Calculations on Sb substituting for V in 1T-VS2 (P-3m1) (1 in 9) with r²SCAN (remark: doubtful: it includes the strain energy of another functional's geometry) yield a ΔE_sub of 2.4 eV.

With GGA-PBEsol, we obtain for As substituting for N in Ti3InN (Cmmm) (1 in 6) a ΔE_sub of 4.2 eV.

With GGA-PBEsol, we obtain for the point defect Zr_Ta in Ru2TaTi3 (P4/mmm) (on 1 of 4 sublattice sites) a ΔE_sub of 0.1 eV.

With HSE, we obtain for the point defect Rh_Cu in Cu2SrO2 (I4_1/amd) (on 1 of 12 sublattice sites) (remark: doubtful: the run may have ended in a false, metastable or unconverged electronic or spin state) a ΔE_sub of 1.5 eV.

Calculations on the point defect N_O (next to 1 Hf and 2 Zr) in ordered Hf0.25Zr0.5Ti0.25O2 (C2/m) (on 1 of 24 sublattice sites) with r2SCAN+D3(BJ)-ATM (remark: doubtful: it includes the strain energy of another functional's geometry) yield a ΔE_sub of 5.6 eV.

With rev-vdW-DF2, we obtain for Ti substituting for Hf (13-fold site) in Hf4RhAu (P4/mmm) (1 in 16) (remark: doubtful: it includes the strain energy of another functional's geometry) a ΔE_sub of 0.2 eV.

Calculations on In substituting for Y (17-fold site) in YSi3 (I4/mmm) (1 in 8) with OFR2 (remark: doubtful: it includes the strain energy of another functional's geometry) yield a ΔE_sub of 3.1 eV.

With GGA-PBEsol, we obtain for the point defect Cr_V in WV2 (I4/mmm) (on 1 of 18 sublattice sites) a ΔE_sub of 0.0 eV.

Calculations on the point defect B_C (site 2 of 2) in GaHf4C3 (P6_3/mmc) (on 1 of 18 sublattice sites) with MACE-MPA-0 (machine-learned potential) yield a ΔE_sub of 1.3 eV.

With MACE-MPA-0 (machine-learned potential), we obtain for the point defect Sb_Nb in 2H-niobium(IV) sulfide (on 1 of 8 sublattice sites) (remark: doubtful: it includes the strain energy of another functional's geometry) a ΔE_sub of 3.9 eV.

With MS-B86bl, we obtain for P substituting for As (next to 6 Os and 3 Zr) in ZrOsAs (P31m) (1 in 9) (remark: doubtful: it includes the strain energy of another functional's geometry) a ΔE_sub of -0.8 eV.

With GGA-PBEsol, we obtain for the point defect Cd_Si in sinoite (disilicon dinitride oxide) (on 1 of 16 sublattice sites) a ΔE_sub of 8.8 eV.

Calculations on In substituting for Ga (site 1 of 2) in Ga3Al4As7 (I-4m2) (1 in 6) with PET-OMat-S (machine-learned potential) yield a ΔE_sub of 0.3 eV.

With GGA-PBEsol, we obtain for the point defect Pt_Au in CuAuBa (P-6m2) (on 1 of 8 sublattice sites) (remark: doubtful) a ΔE_sub of -0.1 eV.

With GGA-PBEsol, we obtain for the point defect Al_Zn in ZnCuY2As2O2 (P-4m2) (on 1 of 4 sublattice sites) a ΔE_sub of -0.7 eV.

Calculations on the point defect Pb_Sn in dolomite-type BaB2SnO6 (on 1 of 4 sublattice sites) with AM05 (remark: doubtful: it includes the strain energy of another functional's geometry) yield a ΔE_sub of 2.6 eV.

With HSE, we obtain for the point defect Hf_Y in ZnYCsTe3 (Cmcm) (on 1 of 6 sublattice sites) (remark: doubtful: it includes the strain energy of another functional's geometry) a ΔE_sub of 2.8 eV.

With PET-MAD-S 1.6 (machine-learned potential), we obtain for the point defect Si_Sn (site 1 of 2) in Sn2In3AuNi6 (Pmm2) (on 1 of 4 sublattice sites) a ΔE_sub of 0.0 eV.

Calculations on the point defect Zn_Cd in GaCd2CuTe4 (I-42m) (on 1 of 8 sublattice sites) with PET-MAD-S 1.6 (machine-learned potential) yield a ΔE_sub of 0.0 eV.

With HSE06+D3(BJ), we obtain for the point defect Bi_Se (next to 3 Pt) in PtSn4S8Se2 (P3m1) (on 1 of 6 sublattice sites) (remark: doubtful: it includes the strain energy of another functional's geometry) a ΔE_sub of 1.2 eV.

With HSE, we obtain for Mn substituting for Ni in V3Ni (Pm-3n) (1 in 8) a ΔE_sub of 1.3 eV.

With LDA, we obtain for the point defect Zn_Ga (site 1 of 5) in AlGa5P3As3 (P3m1) (on 1 of 15 sublattice sites) (remark: doubtful: it includes the strain energy of another functional's geometry) a ΔE_sub of 0.7 eV.

Calculations on the point defect N_C (next to 3 Hf and 3 Ti) in Ti2WHfC4 (R-3m) (on 1 of 16 sublattice sites) with HSE (remark: doubtful: it includes the strain energy of another functional's geometry) yield a ΔE_sub of -2.0 eV.

With r²SCAN, we obtain for the point defect Cl_S (next to 1 Cu and 3 In) in copper indium disulfide (R3m) (on 1 of 14 sublattice sites) a ΔE_sub of 1.1 eV.